Calculated properties

compound	case	method	remark	Mo-H bond distance [Å]	Mo-O bond distance [Å]	d_min(Mo–Mo) [Å]	Mo-Mo bond length (max) [Å]
Mo(110), with half a layer of O in threefold hollows (2×1)	surface Mo atom (bonded to H, O and 10 Mo; 1.1 Å below the adsorbate-free surface's top heavy atom; one of 2 alike) beside intact adsorbed trisilylamine, coverage 0.89 per nm²	r2SCAN+rVV10	at best metastable, as a reacted form is lower	2.06	2.08	2.60	3.22